Calculated properties

At the RPBE//rev-vdW-DF2 level, SiSiSi(ads) → Si2(ads) + Si(ads) on the Ru(10-15) surface (remark: not checked against measurements; an adsorbate's atoms are at most weakly bonded to each other) shows a reaction energy relative to isolated adsorbed species, without coadsorbate interactions of -0.18 eV.

At the transition-state theory on RPBE//r²SCAN+rVV10 level, the reaction O-SiH(NMe2)2* + H → O-Si(NMe2)2* + H2 (hydrogen abstraction by a radical; following O-H* + SiH(NMe2)3 → O-SiH(NMe2)2* + HNMe2; the grafted Si is bonded to one O of the surface) on α-cristobalite SiO2(101) with 4.9 single silanols per nm² (1.63 nm² cell) (remark: not checked against measurements) shows a log10 of the gas-surface reaction rate in s⁻¹ per free site at a reactant gas pressure of 1 Torr and 100 °C of 5.7.

According to r2SCAN meta-GGA, Cd on Ga's site at the I1 stacking fault on (0001) in GaN (P63mc) (charge -1) has a Q_Bader(Cd), site nearest the fault plane of 1.00 e, a distance between cadmium and its closest atom, for Cd on the site nearest the fault plane of 2.178 Å, a Bader charge on Cd in the bulk-like region far from the fault of 1.01 e and a distance between Cd and its closest neighboring atom, far from the fault of 2.178 Å.

According to GGA-PBEsol, wurtzite-structure Ga0.75Sc0.25N with 12.5% of its cation sites occupied by B (unstressed, disorder represented by a single Ga30Sc12B6N48 quasirandom cell) (remark: not checked against measurements) has a longitudinal wave velocity along the c axis at constant electric displacement of 7.25 km/s.

At the HSE06 ΔSCF on r²SCAN geometries level, a Zn atom (neighbours O at 2.02, 2.03 and 2.12 Å; H at 1.66 Å; nearest metal Zn at 2.80 Å; 1.54 Å from the defect) at an O vacancy holding one H (charge +1; as H on metal; the missing O was bonded to 1 In and 2 Zn; nearest metals Zn at 1.5 Å, Zn at 1.6 Å, In at 2.5 Å, Ga at 2.9 Å and Zn at 3.4 Å) in low-density a-InGaZnO4 (ρ = 5.53 g/cm³) (remark: not checked against measurements; a learned potential made the glass; without the cell's charged background, about 0.2 eV higher per unit of positive charge) shows a core-electron binding energy shift ΔCEBE of Zn 2p from the Zn mean in the defect-free film of 0.41 eV.

At the transition-state theory on HSE06-D3(BJ)//r²SCAN+rVV10 level, the reaction OH* + iPrOH → OiPr* + H2O (iPrOH = isopropanol) on amorphous HfO2 surface bearing 6.7 OH groups per nm² (1.19 nm² supercell, gas pressure 10 Pa) (remark: not checked against measurements; one patch of a glass that a learned potential made) shows an Arrhenius-form activation energy for release of the gaseous product from the surface at 250 °C of 0.77 eV and a decadic logarithm of the rate constant for release of the gaseous product from the surface in s⁻¹ at 250 °C of 8.7.

At the RPBE-D3//r²SCAN+rVV10 level, F2 on 4H-SiC(0001) terminated by one OH group per surface Si atom (coverage 1.02 × 10¹⁴ cm⁻², molecular state) (remark: not checked against measurements; an idealized termination; at best metastable, as a reacted form is lower in r2SCAN+rVV10) shows an adsorption energy, negative when adsorption is favourable of -0.12 eV.

At the r2SCAN meta-GGA level, Mg substituting for W at the unstable stacking fault for 1/2[1-11] slip on (110) in W (#229) shows a Q_Bader(Mg), site nearest the fault plane of 1.57 e, a distance between magnesium and its closest atom, for Mg on the site nearest the fault plane of 2.767 Å, a Bader charge on Mg in the bulk-like region far from the fault of 1.59 e, a distance between Mg and its closest neighboring atom, far from the fault of 2.783 Å and a relaxation volume at a bulk-like site far from the fault plane of 0.4 Å^3.

At the transition-state theory on rev-vdW-DF2//r²SCAN+rVV10 level, the reaction H* + H* → H2(g) (recombinative desorption) at neighbouring atoms of two dimers in one row (Ge-H and Ge-H) on otherwise clean Ge(001)-2×1 with one Sn atom at the other end of the first atom's dimer (surface cell area 2.56 nm²) (remark: r2SCAN+rVV10 missed its lab check on barriers) shows a log10 of k in 1/s for the activated step at a temperature of 300 °C of 2.7, a log10 of k in 1/s for the activated step at a temperature of 400 °C of 4.3 and a log10 of k in 1/s for the activated step at a temperature of 500 °C of 5.4.

According to LAK on r²SCAN geometries, a Ga atom (neighbours O at 1.83, 1.84, 1.87 and 1.90 Å; H at 1.92 Å; nearest metal Ga at 3.06 Å; 1.92 Å from the defect) at interstitial H (charge 0; as H on metal; nearest metals Ga at 1.9 Å, Ga at 2.5 Å, In at 2.7 Å, Ga at 2.7 Å and In at 2.7 Å) in amorphous In-Ga mixed oxide with a molar In-to-Ga ratio of 1:1 (remark: a learned potential made the glass; this form is never the stable one in HSE06) has a s-projected atomic spin population (PAW sphere) of -0.010 electrons, an α minus β p-electron population in the atom's PAW sphere of -0.007 electrons and a d component of the site-projected spin magnetisation (PAW sphere) of 0.018 electrons.

At the rev-vdW-DF2//r²SCAN+rVV10 level, the removal of one surface atom as H2O(g) on rearranged form of hydroxylated hexagonal La2O3(0001), with OH, after adsorbing 0.8 HF per nm² (1.20 nm² cell) (remark: not checked against measurements; a rebuilt layer, which a real surface needn't reach; an upper bound) shows a lowest-energy removal cost among the sites examined, any ligands taken off the surface of 1.30 eV.

According to LAK on r²SCAN geometries, an O atom (bonded to 3 In; 3.87 Å from the defect) at interstitial H (charge +1; as a hydroxyl; nearest metals Ga at 2.3 Å, Zn at 2.4 Å, Ga at 2.7 Å, Zn at 2.9 Å and Ga at 3.6 Å) in amorphous In-Ga-Zn-O (In:Ga:Zn = 1:1:2) (remark: such values missed their lab check; a learned potential made the glass) has a ¹⁷O quadrupolar coupling constant C_Q of 4.76 MHz.